Computed values

W2Ti4C5Si (space group P3m1, no. 156) | PBEsol (remark: without LO-TO splitting) | ω_max(Γ) 714 cm⁻¹
CaZn2Si (space group R-3m, no. 166) | PET-MAD-S 1.6 (machine-learned potential) (remark: without LO-TO splitting) | ω_max(Γ) 298 cm⁻¹